Calculated properties

Calculations on CuAu-ordered InAlAs2 (P-4m2) with PBEsol-1/2 yield a band gap in PBEsol-1/2 of 1.83 eV.